First-principles data

DFT-PBEsol run on Pt1 Se4 Sn1, neutral Pt-site vacancy in a sheet, -2% in-plane biaxial strain, 36-atom supercell finished: work function = 5.47 eV
WC run on rock-salt NaCl (110) (Fm-3m), 10.1-Å-thick slab (remark: doubtful: it includes the strain energy of another functional's geometry) finished: surface energy γ = 0.34 J m⁻² [experimental value: NaCl (Fm-3m): surface energy = 0.3 J/m² (experimental)]
DFT-PBE run on Ge1 O8 Si1 Sn2 (Immm) finished: conduction-band effective mass = 0.18 m_e
DFT-r2SCAN run on titanium(III) oxychloride (Pmmn), freestanding sheet, 2L (remark: doubtful) finished: work function = 5.10 eV
DFT-PBEsol run on W, (110) film, about 9 Å thick finished: DOS within ~0.2 eV of EF = 0.715 states/eV per atom
DFT-r2SCAN run on face-centered cubic ruthenium metal (111), 13.2-Å-thick slab (remark: doubtful: it includes the strain energy of another functional's geometry) finished: surface energy γ = 2.52 J m⁻²
DFT (LDA) run on hexagonal nickel antimonide (10-10), 6.8-Å-thick slab finished: work function = 4.80 eV
DFT-PBEsol run on Hg2Zn3S5 (R3m) finished: E_f = -0.54 eV/atom